DFT results

When a (1 0 1)-oriented surface of Cu16Hg8AuSi7Te24S8 (space group P1) is calculated with r²SCAN+rVV10, the surface energy is 0.47 J/m².

We ran r²SCAN+rVV10 on Rh3Te2 (space group Cmcm) and found that its shear modulus is 59 GPa and its Young's modulus is 158 GPa.

When Mg3FeO4 (space group Pm-3m) is calculated with r²SCAN+U, the magnetic moment is 0.00 μB per atom.

We ran DFT (r2SCAN) on intermetallic Ti6Co5 (space group Cmmm) and found that its magnetic moment is 0.22 μB per atom.

When Al2CS (space group P-3m1) is calculated with r²SCAN+rVV10, the calculated band gap is 2.87 eV.

When Ni5Cu4 (space group P-3m1) is calculated with DFT (r2SCAN), the formation energy is 0.01 eV per atom.

When the cesium molybdenum telluride CsMo3Te3 (space group P6_3/m) is calculated with r²SCAN+rVV10, the magnetic moment is 0.00 μB per atom.

We ran DFT (r2SCAN) on intermetallic YFe3Al2 (space group Cmmm) and found that its largest atomic moment is 2.62 μB, its magnetisation is 0.86 T, its size of the spin polarisation at Fermi level is 2 % and its lead of parallel spins over the best other order is 54 meV per magnetic atom.